[PET-OMat-S (machine-learned potential)] orthorhombic Ca2Pt2CoNiP4 (space group C222): formation energy = -0.79 eV/atom
[DFT (PBEsol)] tetragonal Cs2Ba2BiSb (space group P-4m2): formation energy = -0.63 eV/atom
[DFT (r2SCAN)] trigonal Mg3AuCu2 (space group P-3m1): formation energy = -0.25 eV/atom
[PET-OMat-S (machine-learned potential)] L12 NiAu3 (space group Pm-3m): formation energy = 0.07 eV/atom
[DFT (r2SCAN)] NbPt2 (space group Fd-3m): formation energy = -0.32 eV/atom
[DFT (PBEsol)] tetragonal VAgGa2 (space group P4/mmm): formation energy = -0.11 eV/atom
[SCAN] orthorhombic Rb2Li2TeSe (space group Imma) (remark: doubtful: it includes the strain energy of another functional's geometry): formation energy = -1.29 eV/atom
[DFT (PBEsol)] orthorhombic Ir2CuAgAl4 (space group C222): formation energy = -0.60 eV/atom
[DFT (LDA)] orthorhombic SnGe2SiO8 (space group Immm): formation energy = -2.27 eV/atom
[hybrid DFT (HSE06)] Ca4Pt (space group Pm-3m): formation energy = -0.45 eV/atom
[DFT (PBEsol)] ZrTiFeAl3 (space group R3m): formation energy = -0.41 eV/atom
[SevenNet-0 (machine-learned potential)] tetragonal Au2In (space group I4/mcm): formation energy = -0.17 eV/atom
[DFT (PBEsol)] cubic ZrNb3C4 (space group Pm-3m): formation energy = -0.70 eV/atom
[PET-OMat-S (machine-learned potential)] rhombohedral Ni5AuSn6 (space group R-3): formation energy = -0.23 eV/atom
[PET-MAD-S 1.6 (machine-learned potential)] rhombohedral In7As2P5 (space group R3m): formation energy = -0.37 eV/atom
[AM05] Sr3CaRuN4 (space group P1) (remark: doubtful: it includes the strain energy of another functional's geometry): formation energy = -0.74 eV/atom
[DFT (r2SCAN)] trigonal Ga2Al2AsP3 (space group P3m1): formation energy = -0.61 eV/atom
[PET-OMAD-S (machine-learned potential)] orthorhombic Sc5SbAs4 (space group Immm): formation energy = -1.31 eV/atom
[optB86b-vdW] hexagonal MgCuAl (space group P-62m): formation energy = -0.15 eV/atom
[PET-OMat-S (machine-learned potential)] hexagonal Mg3CuAl3Si2 (space group P-62m): formation energy = -0.13 eV/atom
[DFT (LDA)] rhombohedral Sr2Au3Pb (space group R-3m) (remark: doubtful: it includes the strain energy of another functional's geometry): formation energy = -0.53 eV/atom
[hybrid DFT (HSE06)] cubic FeGaSi (space group F-43m) (remark: doubtful: a missing or small moment may come from starting with too little spin, or none): formation energy = 0.47 eV/atom
[DFT (PBEsol)] rhombohedral Ba2GaAl (space group R3m): formation energy = -0.31 eV/atom
[DFT (PBEsol)] tetragonal Ta3VW4 (space group P4/mmm): formation energy = -0.07 eV/atom
[DFT (r2SCAN)] monoclinic Hf4NbMoC6 (space group C2/m): formation energy = -0.89 eV/atom
[hybrid DFT (HSE06)] AuPbAs (space group R3m) (remark: doubtful: it includes the strain energy of another functional's geometry): formation energy = 0.13 eV/atom
[PET-OMAD-S (machine-learned potential)] tetragonal SrCd3S4 (space group P4/mmm): formation energy = -0.91 eV/atom
[GAM] tetragonal PbSnSe2 (space group P4/nmm): formation energy = -0.38 eV/atom
[DFT (r2SCAN)] trigonal InGa3N3As (space group P3m1): formation energy = -0.21 eV/atom
[RPA@r2SCAN] cubic BaF2 (space group Fm-3m), started as C2/m: formation energy = -4.13 eV/atom [expt.: formation enthalpy = -287 kcal/mol, or -4.149 eV/atom (fluorite type, 298 K)]
[rSCAN] cubic NbNi2Sn (space group Fm-3m) (remark: doubtful: it includes the strain energy of another functional's geometry): formation energy = -0.21 eV/atom
[DFT (PBEsol)] tetragonal ZrTi2ZnIn2 (space group I4/mmm): formation energy = -0.25 eV/atom